Calculated properties

single cobalt adatom on the (100) surface of copper with quarter-monolayer carbon coverage | RPBE (remark: the same calculation in r2SCAN+rVV10 missed its lab check on metal adatoms; the added element's arrangement is assumed) | E_ads (vs. isolated atom, negative = bound) -2.787 eV
a single P adatom on Zr(0001) | RPBE (remark: not checked against measurements; the program warned about an electronic state; the slab's magnetism may be an artefact) | E_ads (vs. isolated atom, negative = bound) -5.242 eV
a single Fe adatom on bare GaN(10-10) | HSE06+D3(BJ)//r2SCAN+rVV10 (remark: the same calculation in r2SCAN+rVV10 missed its lab check on metal adatoms; the adatom is metastable, as it's lower once it enters or rearranges the surface) | E_ads (vs. isolated atom, negative = bound) -2.544 eV
single Ag atom adsorbed on clean NiAl(110) | RPBE (remark: the same calculation in r2SCAN+rVV10 missed its lab check on metal adatoms) | E_ads (vs. isolated atom, negative = bound) -1.966 eV
single Cl adatom on bare CoSi2(111), ending in a Si-Co-Si trilayer | r2SCAN+rVV10 (remark: not checked against measurements) | E_ads (vs. isolated atom, negative = bound) -3.420 eV
single W adatom on Sb-substituted Mo(110) (Sb in 1/4 of the top layer) | DFT-PBEsol (remark: the same calculation in r2SCAN+rVV10 missed its lab check on metal adatoms; the adatom is metastable, as it's lower once it enters or rearranges the surface; the adatom is partly embedded, or the surface buckles under it; the added element's arrangement is assumed) | E_ads (vs. isolated atom, negative = bound) -6.106 eV
isolated Mn adatom on strained Pt(111) (in-plane εxx = εyy = −1.5%) | RPBE (remark: the same calculation in r2SCAN+rVV10 missed its lab check on metal adatoms) | E_ads (vs. isolated atom, negative = bound) -3.477 eV
single Al atom adsorbed on the Ta(110) surface at a biaxial tensile strain of 3% | r2SCAN+rVV10 (remark: this method missed its lab check on metal adatoms) | E_ads (vs. isolated atom, negative = bound) -4.070 eV